Computed values

When gaseous Co(iPr-amd)2⁺ (triplet, cation of: bis(N,N'-diisopropylacetamidinato)cobalt) is calculated with r²SCAN-D4//ωB97X-D3(BJ), the electronic energy of the quintet relative to the triplet is 0.28 eV.